Computed values

Ti-doped antipolar orthorhombic Pbca HfO$_{2}$ with 18.8% of the cation sites occupied by Ti (stress-free, one quasi-random Hf26Ti6O64 cell) was studied in HSE06 on r2SCAN+rVV10 geometries (remark: not checked against measurements), where its highest occupied energy level vs. that of the polar Pca2_1 polymorph, aligned on the anions equals -0.09 eV and its conduction-band offset relative to the polar Pca21 phase (anion-aligned) equals -0.14 eV.
Within HSE06 on r2SCAN+rVV10 geometries, P42/nmc-phase Hf$_{0.5}$Zr$_{0.5}$O$_{2}$ with 6.25% Y and 3.12% Ce cation substitution, compensated by vacancies on 1.56% of the O sites (stress-free, one quasi-random Zr15Hf14Y2CeO63 cell) (remark: not checked against measurements) is found to have a highest occupied energy level vs. that of the polar Pca2_1 polymorph, aligned on the anions of -0.09 eV and a conduction-band offset relative to the polar Pca21 phase (anion-aligned) of 0.32 eV.
vacancy-compensated Bi-doped Hf$_{0.5}$Zr$_{0.5}$O$_{2}$ in the antipolar Pbca structure, 18.8% Bi on cation sites, 4.69% V_O on O sites (stress-free, one quasi-random Hf13Zr13Bi6O61 cell) was studied in HSE06 on r2SCAN+rVV10 geometries (remark: not checked against measurements), where its highest occupied energy level vs. that of the polar Pca2_1 polymorph, aligned on the anions equals 0.29 eV and its conduction-band offset relative to the polar Pca21 phase (anion-aligned) equals -0.30 eV.
P42/nmc-phase Hf$_{0.5}$Zr$_{0.5}$O$_{2}$ with 12.5% La and 6.25% Ce cation substitution, compensated by vacancies on 3.12% of the O sites (stress-free, one quasi-random Hf13Zr13La4Ce2O62 cell) was studied in HSE06 on r2SCAN+rVV10 geometries (remark: not checked against measurements; the polar phase is strongly distorted; the tetragonal cell is distorted, and is tetragonal only on average), where its highest occupied energy level vs. that of the polar Pca2_1 polymorph, aligned on the anions equals 0.05 eV and its conduction-band offset relative to the polar Pca21 phase (anion-aligned) equals 0.17 eV.
Within HSE06 on r2SCAN+rVV10 geometries, (Al, Y)-codoped ZrO$_{2}$ in the antipolar Pbca structure (6.25% and 6.25% cation substitution, respectively, with compensating vacancies at 3.12% of O sites) (stress-free, one quasi-random Zr28Al2Y2O62 cell) (remark: not checked against measurements; a more distorted form of the stress-free polar phase is lower) is found to have a highest occupied energy level vs. that of the polar Pca2_1 polymorph, aligned on the anions of -0.08 eV and a conduction-band offset relative to the polar Pca21 phase (anion-aligned) of 0.34 eV.
Within HSE06 on r2SCAN+rVV10 geometries, Ti-doped tetragonal Hf$_{0.5}$Zr$_{0.5}$O$_{2}$ (P42/nmc) with 18.8% of the cation sites substituted (stress-free, one quasi-random Hf13Zr13Ti6O64 cell) (remark: not checked against measurements; the tetragonal cell is distorted, and is tetragonal only on average) is found to have a highest occupied energy level vs. that of the polar Pca2_1 polymorph, aligned on the anions of -0.12 eV and a conduction-band offset relative to the polar Pca21 phase (anion-aligned) of 0.23 eV.
Within HSE06 on r2SCAN+rVV10 geometries, antipolar orthorhombic (Pbca) Hf0.5Zr0.5O2 with La on 12.5% of the cation sites and Ta on 12.5% of the cation sites (stress-free, one quasi-random Hf12Zr12La4Ta4O64 cell) (remark: not checked against measurements; the polar phase is strongly distorted) is found to have a highest occupied energy level vs. that of the polar Pca2_1 polymorph, aligned on the anions of 0.18 eV and a conduction-band offset relative to the polar Pca21 phase (anion-aligned) of -0.32 eV.
Within HSE06 on r2SCAN+rVV10 geometries, antipolar orthorhombic (Pbca) HfO2 with Zr on 75% of the cation sites, with the dopants filling adjacent cation planes in turn, normal to the polar phase's c axis (stress-free, Zr24Hf8O64 cell) (remark: not checked against measurements) is found to have a highest occupied energy level vs. that of the polar Pca2_1 polymorph, aligned on the anions of -0.13 eV and a conduction-band offset relative to the polar Pca21 phase (anion-aligned) of -0.18 eV.
tetragonal (P42/nmc) ZrO2 with La on 12.5% of the cation sites and compensating vacancies on 3.12% of the O sites (stress-free, one quasi-random Zr28La4O62 cell) was studied in HSE06 on r2SCAN+rVV10 geometries (remark: not checked against measurements; the polar phase is strongly distorted), where its highest occupied energy level vs. that of the polar Pca2_1 polymorph, aligned on the anions equals -0.15 eV and its conduction-band offset relative to the polar Pca21 phase (anion-aligned) equals 0.14 eV.
Within HSE06 on r2SCAN+rVV10 geometries, tetragonal (P42/nmc) Hf0.5Zr0.5O2 with La on 6.25% of the cation sites, Ge on 3.12% of the cation sites and compensating vacancies on 1.56% of the O sites (stress-free, one quasi-random Zr15Hf14La2GeO63 cell) (remark: not checked against measurements) is found to have a highest occupied energy level vs. that of the polar Pca2_1 polymorph, aligned on the anions of -0.13 eV and a conduction-band offset relative to the polar Pca21 phase (anion-aligned) of 0.78 eV.
the tetragonal P42/nmc phase of HfO$_{2}$ with Y on 6.25% of the cation sublattice, 1.56% of O sites vacant for charge compensation and a further 1.56% vacant without compensation (stress-free, one quasi-random Hf30Y2O62 cell) was studied in HSE06 on r2SCAN+rVV10 geometries (remark: not checked against measurements; the tetragonal cell is distorted, and is tetragonal only on average), where its highest occupied energy level vs. that of the polar Pca2_1 polymorph, aligned on the anions equals 0.46 eV and its conduction-band offset relative to the polar Pca21 phase (anion-aligned) equals 0.50 eV.
Within HSE06 on r2SCAN+rVV10 geometries, monoclinic (P21/c) HfO$_{2}$ with La on 12.5% and Ce on 6.25% of cation sites and compensating vacancies on 3.12% of O sites (stress-free, one quasi-random Hf26La4Ce2O62 cell) (remark: not checked against measurements; the polar phase is strongly distorted) is found to have a highest occupied energy level vs. that of the polar Pca2_1 polymorph, aligned on the anions of 0.02 eV and a conduction-band offset relative to the polar Pca21 phase (anion-aligned) of 0.21 eV.
tetragonal (P42/nmc) HfO2 with In on 12.5% of the cation sites and compensating vacancies on 3.12% of the O sites (stress-free, one quasi-random Hf28In4O62 cell) was studied in HSE06 on r2SCAN+rVV10 geometries (remark: not checked against measurements; the tetragonal cell is distorted, and is tetragonal only on average), where its highest occupied energy level vs. that of the polar Pca2_1 polymorph, aligned on the anions equals 0.05 eV and its conduction-band offset relative to the polar Pca21 phase (anion-aligned) equals 0.26 eV.
monoclinic (P21/c) HfO$_{2}$ with Sc on 3.12% of cation sites and F on 1.56% of anion sites (stress-free, one quasi-random Hf31ScO63F cell) was studied in HSE06 on r2SCAN+rVV10 geometries (remark: not checked against measurements), where its highest occupied energy level vs. that of the polar Pca2_1 polymorph, aligned on the anions equals 0.03 eV and its conduction-band offset relative to the polar Pca21 phase (anion-aligned) equals -0.36 eV.
antipolar orthorhombic (Pbca) ZrO2 with Lu on 6.25% of the cation sites and compensating vacancies on 1.56% of the O sites (stress-free, one quasi-random Zr30Lu2O63 cell) was studied in HSE06 on r2SCAN+rVV10 geometries (remark: not checked against measurements), where its highest occupied energy level vs. that of the polar Pca2_1 polymorph, aligned on the anions equals -0.10 eV and its conduction-band offset relative to the polar Pca21 phase (anion-aligned) equals -0.03 eV.
Within HSE06 on r2SCAN+rVV10 geometries, lutetium and tantalum co-doped Hf$_{0.5}$Zr$_{0.5}$O$_{2}$, antipolar orthorhombic phase (Pbca), at 12.5% and 12.5% of cation sites, respectively (stress-free, one quasi-random Hf12Zr12Lu4Ta4O64 cell) (remark: not checked against measurements) is found to have a highest occupied energy level vs. that of the polar Pca2_1 polymorph, aligned on the anions of -0.06 eV and a conduction-band offset relative to the polar Pca21 phase (anion-aligned) of -0.14 eV.
Within HSE06 on r2SCAN+rVV10 geometries, HfO$_{2}$:Mg (6.25 cat%) in the monoclinic P21/c phase with compensating V_O on 3.12% of sites (stress-free, one quasi-random Hf30Mg2O62 cell) (remark: not checked against measurements) is found to have a highest occupied energy level vs. that of the polar Pca2_1 polymorph, aligned on the anions of -0.02 eV and a conduction-band offset relative to the polar Pca21 phase (anion-aligned) of -0.13 eV.
Within HSE06 on r2SCAN+rVV10 geometries, antipolar orthorhombic (Pbca) ZrO2 with Y on 12.5% of the cation sites and F on 6.25% of the anion sites (stress-free, one quasi-random Zr28Y4O60F4 cell) (remark: not checked against measurements) is found to have a highest occupied energy level vs. that of the polar Pca2_1 polymorph, aligned on the anions of -0.07 eV and a conduction-band offset relative to the polar Pca21 phase (anion-aligned) of -0.14 eV.
Within HSE06 on r2SCAN+rVV10 geometries, tetragonal (P42/nmc) Hf0.5Zr0.5O2 with Al on 6.25% of the cation sites, compensating vacancies on 1.56% of the O sites and uncompensated vacancies on 1.56% of the O sites (stress-free, one quasi-random Hf15Zr15Al2O62 cell) (remark: not checked against measurements) is found to have a highest occupied energy level vs. that of the polar Pca2_1 polymorph, aligned on the anions of 0.46 eV and a conduction-band offset relative to the polar Pca21 phase (anion-aligned) of 0.54 eV.
(Ga,Nb)-codoped Hf$_{0.5}$Zr$_{0.5}$O$_{2}$ in the non-polar Pbcn phase, with Ga on 12.5% and Nb on 12.5% of cation sites (stress-free, one quasi-random Hf12Zr12Ga4Nb4O64 cell) was studied in HSE06 on r2SCAN+rVV10 geometries (remark: not checked against measurements), where its highest occupied energy level vs. that of the polar Pca2_1 polymorph, aligned on the anions equals -0.25 eV and its conduction-band offset relative to the polar Pca21 phase (anion-aligned) equals 0.03 eV.
Within HSE06 on r2SCAN+rVV10 geometries, non-polar orthorhombic (Pbcn) HfO2 with La on 3.12% of the cation sites and F on 1.56% of the anion sites (stress-free, one quasi-random Hf31LaO63F cell) (remark: not checked against measurements) is found to have a highest occupied energy level vs. that of the polar Pca2_1 polymorph, aligned on the anions of -0.32 eV and a conduction-band offset relative to the polar Pca21 phase (anion-aligned) of 0.11 eV.
the monoclinic P21/c phase of HfO$_{2}$ with 6.25 cat.% Sn and an uncompensated O-vacancy site fraction of 1.56% (stress-free, one quasi-random Hf30Sn2O63 cell) was studied in HSE06 on r2SCAN+rVV10 geometries (remark: not checked against measurements), where its highest occupied energy level vs. that of the polar Pca2_1 polymorph, aligned on the anions equals 0.04 eV and its conduction-band offset relative to the polar Pca21 phase (anion-aligned) equals 0.03 eV.
tetragonal P42/nmc Hf$_{0.5}$Zr$_{0.5}$O$_{2}$ co-doped with V on 6.25% of cation sites and N on 3.12% of anion sites (stress-free, one quasi-random Hf15Zr15V2O62N2 cell) was studied in HSE06 on r2SCAN+rVV10 geometries (remark: not checked against measurements), where its highest occupied energy level vs. that of the polar Pca2_1 polymorph, aligned on the anions equals 0.00 eV and its conduction-band offset relative to the polar Pca21 phase (anion-aligned) equals 0.37 eV.
Within HSE06 on r2SCAN+rVV10 geometries, tetragonal (P42/nmc) Hf0.5Zr0.5O2 with Lu on 6.25% of the cation sites and Ta on 6.25% of the cation sites (stress-free, one quasi-random Hf14Zr14Lu2Ta2O64 cell) (remark: not checked against measurements) is found to have a highest occupied energy level vs. that of the polar Pca2_1 polymorph, aligned on the anions of -0.12 eV and a conduction-band offset relative to the polar Pca21 phase (anion-aligned) of 0.03 eV.